r²SCAN+U run on TaVO5 [C2/c] finished: density = 5.17 g/cm³, energy above competing phases = 31 meV/atom
r²SCAN run on 1T-RhTe2 [P-3m1] finished: density = 8.02 g/cm³, energy above competing phases = 35 meV/atom, cohesive energy = 3.76 eV/atom, states at Fermi level = 0.54 per eV per atom; vs measured: density = 8.26 g/cm³ (X-ray density)
r²SCAN run on Sc3Rh4Ga [R-3m] finished: density = 8.17 g/cm³, energy above competing phases = 20 meV/atom, cohesive energy = 5.62 eV/atom, states at Fermi level = 0.17 per eV per atom
r²SCAN+rVV10 run on Sc4Ir7Ga6 [Im-3m] finished: density = 12.04 g/cm³, energy above competing phases = 20 meV/atom, cohesive energy = 6.00 eV/atom, states at Fermi level = 0.36 per eV per atom
r²SCAN+rVV10 run on K2PbTe2 [P21/c] finished: density = 4.52 g/cm³, energy above competing phases = 36 meV/atom, cohesive energy = 2.88 eV/atom
r²SCAN run on Ta7Nb [I4/mmm] finished: density = 15.64 g/cm³, energy above competing phases = 9 meV/atom, cohesive energy = 7.77 eV/atom, states at Fermi level = 1.26 per eV per atom
r²SCAN run on B2 OsAl finished: density = 13.42 g/cm³, energy above competing phases = 28 meV/atom, cohesive energy = 6.27 eV/atom, states at Fermi level = 0.62 per eV per atom; vs measured: density = 13.288 g/cm³ (X-ray)
HSE06 run on Nd2O2(O2) [C2/m] finished: density = 6.72 g/cm³, energy above competing phases = -30 meV/atom
r²SCAN+rVV10 run on ZnGa2SiSb4 [I-42m] finished: density = 5.38 g/cm³, energy above competing phases = 21 meV/atom, cohesive energy = 3.07 eV/atom
r²SCAN run on MgScCrS4 [Imma] finished: density = 2.93 g/cm³, energy above competing phases = 27 meV/atom, cohesive energy = 4.63 eV/atom
r²SCAN run on CrPt2 [I4/mmm] finished: density = 16.83 g/cm³, energy above competing phases = -31 meV/atom, cohesive energy = 5.36 eV/atom, states at Fermi level = 0.56 per eV per atom
r²SCAN+rVV10 run on MgCd2Te3 [Cc] finished: density = 5.11 g/cm³, energy above competing phases = 1 meV/atom, cohesive energy = 2.67 eV/atom
r²SCAN+rVV10 run on Ba [Im-3m] finished: density = 3.64 g/cm³, cohesive energy = 2.23 eV/atom, states at Fermi level = 1.137 per eV per atom; vs measured: density = 3.62 g/cm³ (298 K), cohesive energy = 179.1 kJ/mol (sublimation enthalpy at 298 K)
r²SCAN run on TiTa44B90 [C2/m] finished: density = 12.14 g/cm³, energy above competing phases = 61 meV/atom, cohesive energy = 7.45 eV/atom, states at Fermi level = 0.30 per eV per atom
r²SCAN+U run on quadruple perovskite NdCu3Fe4O12 finished: density = 6.15 g/cm³, energy above competing phases = 0 meV/atom
PBEsol run on perovskite CaTcO3 finished: density = 5.45 g/cm³, energy above competing phases = -20 meV/atom
r²SCAN run on Cs3CuS2 [R-3c] finished: density = 3.72 g/cm³, energy above competing phases = -23 meV/atom, cohesive energy = 3.06 eV/atom
r²SCAN+rVV10 run on tetradymite Bi2Te2S finished: density = 7.34 g/cm³, energy above competing phases = -8 meV/atom, cohesive energy = 2.98 eV/atom; vs measured: density = 7.3 g/cm³ (tetradymite)
r²SCAN run on Er2UCo2 [C2/c] finished: density = 11.36 g/cm³, energy above competing phases = 4 meV/atom, states at Fermi level = 0.93 per eV per atom
r²SCAN run on Lu2Co2P2N [C2/m] finished: density = 9.46 g/cm³, energy above competing phases = 270 meV/atom, cohesive energy = 5.28 eV/atom, states at Fermi level = 0.45 per eV per atom
r²SCAN+rVV10 run on ThSe3 [P2_1/m] finished: density = 6.70 g/cm³, energy above competing phases = 6 meV/atom, cohesive energy = 5.18 eV/atom; vs measured: density = 6.77 g/cm³ (ZrSe3 type, X-ray density from lattice parameters, X-ray diffraction)
r²SCAN run on Zr3BiN [Pm-3m] finished: density = 8.75 g/cm³, energy above competing phases = 263 meV/atom, cohesive energy = 5.60 eV/atom, states at Fermi level = 0.69 per eV per atom
r²SCAN+rVV10 run on Sn2Te5 [C2/m] finished: density = 5.93 g/cm³, energy above competing phases = 74 meV/atom, cohesive energy = 2.87 eV/atom
r²SCAN run on Pr5Eu [Cmmm] finished: density = 6.31 g/cm³, energy above competing phases = 13 meV/atom, states at Fermi level = 1.13 per eV per atom
r²SCAN run on VB [R-3m] finished: density = 5.37 g/cm³, cohesive energy = 6.04 eV/atom, states at Fermi level = 0.372 per eV per atom; vs measured: VB (orthorhombic, Cmcm): density = 5.6 g/cm³ (theoretical density)
r²SCAN run on Sc3Hf5N8 [R-3m] finished: density = 10.30 g/cm³, energy above competing phases = 1 meV/atom, cohesive energy = 7.20 eV/atom, states at Fermi level = 0.23 per eV per atom
r²SCAN+rVV10 run on antifluorite Be2C finished: density = 2.48 g/cm³, energy above competing phases = -297 meV/atom, cohesive energy = 5.46 eV/atom; vs measured: density = 2.44 g/cm³ (given as specific gravity), cohesive energy = 5.12 eV per atom (cubic, atomization energy from thermochemical data at 298 K)
r²SCAN run on YZr4N4 [C2/m] finished: density = 6.72 g/cm³, energy above competing phases = 38 meV/atom, cohesive energy = 6.85 eV/atom, states at Fermi level = 0.44 per eV per atom
r²SCAN+rVV10 run on Cr3TiTe8 [P-3m1] finished: density = 6.42 g/cm³, energy above competing phases = 20 meV/atom, cohesive energy = 3.49 eV/atom, states at Fermi level = 0.40 per eV per atom
r²SCAN run on Gd24InGa7O48 [Cm] finished: density = 7.66 g/cm³, energy above competing phases = 8 meV/atom, cohesive energy = 6.52 eV/atom
r²SCAN+U run on Sr2CrWO6 [C2/m] finished: density = 6.94 g/cm³, energy above competing phases = 15 meV/atom
r²SCAN+rVV10 run on La3ZnO [Cmcm] finished: density = 6.69 g/cm³, energy above competing phases = 37 meV/atom, cohesive energy = 4.80 eV/atom, states at Fermi level = 0.66 per eV per atom